Simulation summary

r2SCAN+D3(BJ) gives GeC (P3m1) a static dielectric constant of 10.5.

r2SCAN+D3(BJ) predicts that wurtzite AlN (P63mc) (+1.5% biaxial strain in the (0001) plane) has a static dielectric constant of 8.4. In the lab, unstrained AlN (P63mc) shows a static permittivity of 8.8 (at 10 GHz).

DFT (LDA) predicts that trigonal In1 N2 Sc1 (P3m1) (at the lattice parameters of InAlN2) has a static dielectric constant of 10.8.

DFT-PBE gives orthorhombic Ge1 O4 Si1 (Cmmm) (uniaxially strained by +1% along [100]) a static dielectric constant of 13.9.

DFT-PBE gives tetragonal Br1 Cl3 Na4 (I4/mmm) (+1.5% biaxial strain in (100), no Poisson relaxation) a static dielectric constant of 7.8.

DFT-PBEsol predicts that cubic As1 Ca3 Cl3 (Pm-3m) has a static dielectric constant of 10.7.

DFT-PBEsol gives rock-salt lithium chloride (Fm-3m) (+2% biaxial strain in (110), no Poisson relaxation) a static dielectric constant of 13.7. Measurements on unstrained LiCl (Fm-3m) find a static permittivity of 11.86 (290 K).

DFT-PBEsol predicts that orthorhombic Mg5 O6 Zn1 (Cmmm) (P = 2.5 GPa) has a static dielectric constant of 11.1.

DFT-PBEsol predicts that delafossite ScCuO2 (R-3m) (P = 6 GPa) has a static dielectric constant of 12.7.

DFT-PBE predicts that trigonal Mg4 S2 Se1 Te1 (P3m1) (-4.5% biaxial strain in (0001), no Poisson relaxation) (remark: doubtful) has a static dielectric constant of 6.9.

DFT-PBEsol predicts that trigonal Al3 As2 Sb1 (P3m1) (remark: doubtful) has a static dielectric constant of 12.5.

DFT-r2SCAN gives tetragonal thorium orthogermanate (I41/a) ((001) biaxial strain, ε = +1.5%) a static dielectric constant of 19.3.